Calculated properties

According to HSE06-D3(BJ)//r2SCAN+rVV10, the reaction Zr(CH3)3* + F* → Zr vacancy + ZrF(CH3)3(g) at a top Zr atom (originally bonded to 6 F) on ZrF4 in the amorphous phase (in-plane supercell area: 1.39 nm2) (remark: not checked against measurements; one site of one small amorphous model) has a desorption energy of the etch product of 2.38 eV. At the RPBE//r2SCAN+rVV10 level, the reaction Sc(CH3)3* → Sc vacancy + Sc(CH3)3(g) at a top Sc atom (originally bonded to 5 F) on 5-fold site on the ScF3(100) surface (in-plane supercell area: 1.62 nm2) (remark: not checked against measurements; the vacancy's form may be peculiar to r2SCAN+rVV10) shows a desorption energy of the etch product of 3.12 eV. According to rev-vdW-DF2//r2SCAN+rVV10, the reaction In(C2H5)3* → In vacancy + In(C2H5)3(g) at a top In atom (originally bonded to 3 O and 3 F) on fluorinated bixbyite In2O3(111) with 3.4 F/nm² (in-plane supercell area: 1.78 nm2) (remark: not checked against measurements; a state may be metastable) has a desorption energy of the etch product of 1.14 eV. At the r2SCAN+rVV10 level, the reaction Zr(py)2* + 4 F* → ZrF4(py)2(g) (py = pyridine) at the added Zr atom (originally bonded to 6 F) on β-ZrF4(100) with one added ZrF4 unit (1.54 nm² cell) (remark: not checked against measurements; a state may be metastable; crowded by its periodic images) shows a desorption energy of the etch product of 2.99 eV. According to RPBE//r2SCAN+rVV10, the reaction Cu(CH3)2* → Cu vacancy + Cu(CH3)2(g) at a top Cu atom (originally bonded to 4 Cl) on CuCl2(001) surface (in-plane supercell area: 1.67 nm2) (remark: not checked against measurements; a lower magnetic state may exist; a state may be metastable; an electron also moves, which the equation doesn't show; its electronic state is in doubt) has a desorption energy of the etch product of 1.65 eV. According to HSE06-D3(BJ)//r2SCAN+rVV10, the reaction Al(hfac)2* + F* → Al vacancy + AlF(hfac)2(g) at a top Al atom (originally bonded to 5 F) on α-AlF3 (11-20) (in-plane supercell area: 1.39 nm2) (remark: not checked against measurements; a state may be metastable) has a desorption energy of the etch product of 4.38 eV. According to rev-vdW-DF2//r2SCAN+rVV10, the reaction AlBr* + 2 F* → Al vacancy + AlF2Br(g) at a top Al atom (originally bonded to 3 F and 3 O) on fluorinated alpha-Al2O3(0001), 10.2 F/nm² (rebuilt surface, 1.37 nm² simulation cell) (remark: not checked against measurements; the starting site has a lower form; the surface has many rebuilt forms, and lower ones may exist) has a desorption energy of the etch product of 4.01 eV. At the ωB97M-V//r2SCAN+rVV10 level, the reaction GaI2* + F* → Ga vacancy + GaFI2(g) at a top Ga atom (originally bonded to 5 F) on 5-fold site on the GaF3(01-12) surface (in-plane supercell area: 2.01 nm2) (remark: not checked against measurements; a state may be metastable) shows a desorption energy of the etch product of 3.59 eV.